Task: estimate the rev-vdW-DF2 result for CHCHCHCHC adsorbed on Ir(211) (remark: this method missed its lab check).
Answer: formation energy (against CH4(g) and H2(g)) 3.78 eV

Q: What does RPBE//rev-vdW-DF2 give for Al/Co-terminated CoAl(110) with adsorbed CH2C (remark: the same calculation in rev-vdW-DF2 missed its lab check)?
A: The formation energy (against CH4(g) and H2(g)) is 2.39 eV.

Q: What does DFT-r2SCAN give for Cl on O's site in amorphous In-Ga-Zn oxide (In:Ga:Zn = 2:1:2) (at an O site originally bonded to Zn at 1.88 Å, Ga at 2.07 Å, In at 2.16 Å, In at 2.34 Å, Fermi level at the conduction band minimum, against ½Cl2 and ½O2) (remark: a learned potential made the glass; not checked against measurements; one site in one model)?
A: The formation energy (charge +1) is 1.76 eV.

Task: estimate the DD-PBE0 result for N on O's site in amorphous Ga-Zn oxide (Ga:Zn = 1:1) (at an O site originally bonded to Ga at 1.84 Å, Ga at 1.86 Å, Zn at 1.94 Å, Fermi level at the conduction band minimum, against ½N2 and ½O2) (remark: a learned potential made the glass; not checked against measurements, and a related check on crystals missed; a single hole may be bound too weakly; one site in one model).
Answer: formation energy (charge 0) 4.54 eV

Task: estimate the HISS result for self-trapped holes (a peroxide at charge +2) in amorphous In-Ga-Zn oxide (In:Ga:Zn = 4:1:1) (on atoms within a few Å of an O site at the top of the valence band, originally bonded to Ga at 1.83 Å, Zn at 1.94 Å, Zn at 2.10 Å, In at 2.17 Å, Fermi level at the conduction band minimum, against the perfect film) (remark: a learned potential made the glass; not checked against measurements, and a related check on crystals missed; a single hole may be bound too weakly; one site in one model; includes a lasting rearrangement of the glass; a lower form of another sort isn't counted).
Answer: formation energy (charge +1) 2.41 eV

Q: What does r²SCAN+rVV10//rev-vdW-DF2 give for CH3CH(CH)NC(CH3)N* on Co(0001) (remark: the same calculation in rev-vdW-DF2 missed its lab check)?
A: The formation energy (against CH4(g), NH3(g) and H2(g)) is 5.08 eV.

Task: estimate the optB88-vdW//rev-vdW-DF2 result for CH3N(CH)NH2 adsorbed on Rh(111) (remark: the same calculation in rev-vdW-DF2 missed its lab check).
Answer: formation energy (against CH4(g), NH3(g) and H2(g)) 2.44 eV

Q: What does RPBE//rev-vdW-DF2 give for Ru(CH2CHCH2)(CH2CHCH)* on Ru(0001) (remark: the same calculation in rev-vdW-DF2 missed its lab check)?
A: The formation energy (against Ru(s), CH4(g) and H2(g)) is 7.29 eV.

Q: What does DD-PBE0 give for the N_O defect in a-In-Ga-Zn-O with a cation ratio of In:Ga:Zn = 2:1:1 (at an O site originally bonded to Zn at 1.98 Å, In at 2.07 Å, In at 2.15 Å, In at 2.28 Å, Fermi level at the conduction band minimum, against ½N2 and ½O2) (remark: a learned potential made the glass; not checked against measurements, and a related check on crystals missed; one site in one model)?
A: The formation energy (charge +1) is 5.62 eV and the formation energy (charge -1) is 3.70 eV.

Q: What does optB88-vdW//rev-vdW-DF2 give for Pt(MeCp)(CH2)(CH3)2 adsorbed on Si-terminated PtSi(011) (axes b < a < c) (remark: the same calculation in rev-vdW-DF2 missed its lab check)?
A: The formation energy (against Pt(s), CH4(g) and H2(g)) is 7.46 eV.

Q: What does r²SCAN+rVV10//rev-vdW-DF2 give for CHCCH on Ni/Si-terminated NiSi(111) in the presence of preadsorbed silicon (10.4 × 10¹⁴ atoms/cm²) (1.16 nm² cell) (remark: the same calculation in rev-vdW-DF2 missed its lab check on clean surfaces; the surface itself rearranges)?
A: The formation energy (against CH4(g) and H2(g)) is 3.69 eV and the change in adsorption energy from the clean surface (positive if weaker) is 0.25 eV.

Task: estimate the DFT-r2SCAN result for V_O filled by one H in low-density amorphous InGaZnO4 (mass density 5.53 g/cm³) (mean over sites, Fermi level at the conduction band minimum, against ½O2 and ½H2) (remark: a learned potential made the glass; not checked against measurements; some of its traps are shallow in r2SCAN, and may ionise in a larger cell).
Answer: formation energy (charge -1) 4.38 eV

Q: What does rev-vdW-DF2 give for CH3C(CH)CH2* on Mo(321) (remark: this method missed its lab check)?
A: The formation energy (against CH4(g) and H2(g)) is 1.94 eV.

Task: estimate the DD-PBE0 result for interstitial molecular N2 in amorphous Ga2O3 (at a site beside a void where it rests at charge 0 as an N2 molecule, with N bonded to no metal, and N bonded to no metal, Fermi level at the conduction band minimum, against N2 gas) (remark: a learned potential made the glass; not checked against measurements; without dispersion; one site in one model).
Answer: formation energy (charge 0) 0.73 eV

Q: What does r²SCAN+rVV10//rev-vdW-DF2 give for Ni(Me-amd) adsorbed on Al/Ni-terminated NiAl(110) precovered with 4.3 CN per nm² (0.94 nm² cell, Me-amd: N,N'-dimethylacetamidinate) (remark: the same calculation in rev-vdW-DF2 missed its lab check on clean surfaces; the surface itself rearranges; the search may have missed a lower arrangement of the layer)?
A: The formation energy (against Ni(s), CH4(g), NH3(g) and H2(g)) is 4.22 eV and the change in adsorption energy from the clean surface (positive if weaker) is -0.36 eV.

Task: estimate the DFT-HSE06 result for the F_O defect in a-In-Ga-Zn-O with a cation ratio of In:Ga:Zn = 1:3:2 (at an O site originally bonded to Ga at 1.84 Å, Ga at 1.85 Å, Zn at 1.99 Å, Fermi level at the conduction band minimum, against ½F2 and ½O2) (remark: a learned potential made the glass; not checked against measurements; one site in one model; the ion has left its site, so it's more like an interstitial near a neutral vacancy).
Answer: formation energy (charge -1) 0.43 eV